Crystal & Method & RA [fΩ m²] \\
\hline
a Σ5(310) grain boundary in Cu with S for its roomy atom & r2SCAN (CP2K, on a learned potential's structure, mesh ang: 28, transmission mesh ang: 130) & 0.902 \\